Calculated properties

When a freestanding 0.63-nm-diameter nanowire oriented along the [110] direction of NiSi2 (Fm-3m) (9 atoms per unit cell, composition Ni3Si6, T = 300 K, transport along the wire axis) is calculated with RPBE on rescaled r²SCAN geometries (remark: not checked against measurements), the ballistic conductance (Fermi level shifted by -0.2 eV) is 5.61 G₀, the ballistic conductance (Fermi level shifted by -0.1 eV) is 4.98 G₀, the ballistic conductance (Fermi level shifted by +0.1 eV) is 4.42 G₀ and the ballistic conductance (Fermi level shifted by +0.2 eV) is 4.69 G₀.

When a freestanding 0.96-nm-diameter nanowire oriented along the [111] direction of AlIr (Pm-3m) (28 atoms per unit cell, composition Al14Ir14, T = 300 K, transport along the wire axis) is calculated with PBEsol + non-self-consistent spin-orbit coupling on rescaled r²SCAN geometries (remark: not checked against measurements; functionals differ widely on its moments; the k-mesh may miscount a channel), the ballistic conductance (Fermi level shifted by -0.2 eV) is 3.24 G₀, the ballistic conductance (Fermi level shifted by -0.1 eV) is 3.17 G₀, the ballistic conductance (Fermi level shifted by +0.1 eV) is 3.16 G₀ and the ballistic conductance (Fermi level shifted by +0.2 eV) is 2.66 G₀.

When a free-standing 0.44 nm diameter [111] nanowire of RuAl (Pm-3m) (6 atoms per repeat, as Al3Ru3, 300 K, current along the wire) is calculated with RPBE on rescaled r²SCAN geometries (remark: not checked against measurements), the ballistic conductance (Fermi level shifted by -0.2 eV) is 3.73 G₀, the ballistic conductance (Fermi level shifted by -0.1 eV) is 2.36 G₀, the ballistic conductance (Fermi level shifted by +0.1 eV) is 1.46 G₀ and the ballistic conductance (Fermi level shifted by +0.2 eV) is 1.88 G₀.

When a freestanding 0.61-nm-diameter nanowire oriented along the [111] direction of Al3Sc (Pm-3m) (12 atoms per unit cell, composition Al9Sc3, T = 300 K, transport along the wire axis) is calculated with r2SCAN (remark: not checked against measurements; magnetic here, unlike the bulk, perhaps spuriously; functionals differ widely on its moments; another spin state competes), the ballistic conductance (Fermi level shifted by -0.2 eV) is 2.75 G₀, the ballistic conductance (Fermi level shifted by -0.1 eV) is 2.30 G₀, the ballistic conductance (Fermi level shifted by +0.1 eV) is 1.56 G₀ and the ballistic conductance (Fermi level shifted by +0.2 eV) is 2.40 G₀.

When a freestanding 1.06-nm-diameter nanowire oriented along the [100] direction of Ag (Fm-3m) (periodic cell of 21 atoms, current parallel to the wire, at 300 K) is calculated with PBEsol + non-self-consistent spin-orbit coupling on rescaled r²SCAN geometries (remark: not checked against measurements), the ballistic conductance (Fermi level shifted by -0.2 eV) is 9.09 G₀, the ballistic conductance (Fermi level shifted by -0.1 eV) is 9.88 G₀, the ballistic conductance (Fermi level shifted by +0.1 eV) is 7.27 G₀ and the ballistic conductance (Fermi level shifted by +0.2 eV) is 7.69 G₀.

We ran r²SCAN on rescaled PBEsol geometries on a freestanding 0.98-nm-diameter nanowire oriented along the [2-1-10] direction of Co (P63/mmc) (periodic cell of 18 atoms, current parallel to the wire, at 300 K) (remark: not checked against measurements; a lower magnetic state may have been missed) and found that its ballistic conductance is 13.5 G₀, its ballistic conductance per cross-sectional area is 1.36 ×10¹⁵ S/m², its ratio to the bulk's ballistic conductance per area is 1.28, its ratio to the bulk's conductivity (at the same constant relaxation time) is 1.25 and its share of the ballistic conductance in the majority spin channel is 45 %.

We ran r2SCAN on a freestanding 0.76-nm-diameter nanowire oriented along the [110] direction of Al (Fm-3m) (periodic cell of 8 atoms, current parallel to the wire, at 300 K) (remark: not checked against measurements; another spin state competes) and found that its ballistic conductance is 11.6 G₀, its ballistic conductance per cross-sectional area is 1.99 ×10¹⁵ S/m², its ratio to the bulk's ballistic conductance per area is 1.45 and its ratio to the bulk's conductivity (at the same constant relaxation time) is 1.01.

We ran RPBE on rescaled r²SCAN geometries on a freestanding 0.86-nm-diameter nanowire oriented along the [010] direction of PtSi (Pnma) (14 atoms per unit cell, composition Pt7Si7, T = 300 K, transport along the wire axis) (remark: not checked against measurements; partly reconstructed from the ideal cut) and found that its ballistic conductance is 3.13 G₀, its ballistic conductance per cross-sectional area is 0.405 ×10¹⁵ S/m², its ratio to the bulk's ballistic conductance per area is 0.953 and its ratio to the bulk's conductivity (at the same constant relaxation time) is 0.549.

We ran RPBE on rescaled r²SCAN geometries on a free-standing 0.95 nm diameter [100] nanowire of RhAl (Pm-3m) (16 atoms per repeat, as Al8Rh8, 300 K, current along the wire) (remark: not checked against measurements) and found that its ballistic conductance is 7.27 G₀, its ballistic conductance per cross-sectional area is 0.773 ×10¹⁵ S/m², its ratio to the bulk's ballistic conductance per area is 1.61 and its ratio to the bulk's conductivity (at the same constant relaxation time) is 1.32.

We ran PBEsol + non-self-consistent spin-orbit coupling on rescaled r²SCAN geometries on a free-standing 0.73 nm diameter [0001] nanowire of Os (P63/mmc) (13 atoms per repeat, 300 K, current along the wire) (remark: not checked against measurements; functionals differ widely on its moments) and found that its ballistic conductance (Fermi level shifted by -0.2 eV) is 6.14 G₀, its ballistic conductance (Fermi level shifted by -0.1 eV) is 7.36 G₀, its ballistic conductance (Fermi level shifted by +0.1 eV) is 5.48 G₀ and its ballistic conductance (Fermi level shifted by +0.2 eV) is 5.69 G₀.